DFT results

formula; symmetry; case; functional; result
Fe2O3; R-3c; Be substituting for Fe, 25% Be; r2SCAN meta-GGA; "density of states within about 0.4 eV of the Fermi level 0.306 states/eV per atom; spin polarisation near the Fermi level -99.55 %; net spin moment of the cell 8 μB; largest spin moment on one atom 3.975 μB"
Ba2CuSn3; No. 69; neutral vacant Ba site (Va_Ba) (next to 4 Cu and 8 Sn), 24-atom cell; optB88-vdW; density of states within about 0.4 eV of the Fermi level 0.453 states/eV per atom
ScNb2B6; No. 162; -; OFR2; density of states within about 0.4 eV of the Fermi level 0.231 states/eV per atom
ScZrTe; No. 129; Sc-site Hf (Hf_Sc), 1 in 8; HSE06 hybrid DFT; density of states within about 0.4 eV of the Fermi level 0.509 states/eV per atom
MoRhP; Pnma; -; r2SCAN+rVV10; density of states within about 0.4 eV of the Fermi level 0.427 states/eV per atom
Mo4ReS9Te; Cm; -; rVV10; "density of states within about 0.4 eV of the Fermi level 0.495 states/eV per atom; spin polarisation near the Fermi level 4.72 %; largest spin moment on one atom 0.288 μB"
Sc6AlSn; No. 123; Sn-site Sb (Sb_Sn), 1 in 4; HSE12s; density of states within about 0.4 eV of the Fermi level 1.275 states/eV per atom
BaScIrO6; No. 149; neutral interstitial Sc (Sc_i), 27-atom cell; DFT (PBEsol); "density of states within about 0.4 eV of the Fermi level 0.340 states/eV per atom; spin polarisation near the Fermi level 5.40 %; net spin moment of the cell 8.802 μB; largest spin moment on one atom 1.237 μB"